First-principles data

Sr3SeS2 (Immm) by r²SCAN+rVV10 -> C11 94.8 GPa, C12 17.1 GPa, C13 42.9 GPa, C22 120 GPa, C23 17.0 GPa, C33 94.8 GPa
La2SnO2 (lanthanum tin oxide) (I4/mmm) by r²SCAN -> C11 114 GPa, C12 37.7 GPa, C13 34.1 GPa, C33 80.6 GPa, C44 23.5 GPa, C66 51.0 GPa
SrZnIrO5 (strontium zinc iridium oxide) (C2/c) by r²SCAN (remark: elastically unstable) -> C44 -5.0 GPa, C55 63.9 GPa, C66 -9.8 GPa, C15 58.8 GPa, C25 19.6 GPa, C35 -6.0 GPa
Na2N2O3·H2O (Pbcm) by r²SCAN -> C11 92.9 GPa, C12 31.6 GPa, C13 27.9 GPa, C22 69.4 GPa, C23 15.5 GPa, C33 67.3 GPa